First-principles data

We ran LAK on r²SCAN geometries on an In atom (bonded to 6 O at 2.10 to 2.34 Å) in In-Zn-O in the amorphous phase (In:Zn at. ratio 1:2) (pristine structure from quench run 5) (remark: such values missed their lab check, which had only other elements; a learned potential made the glass) and found that its C_Q(¹¹⁵In) is 186 MHz.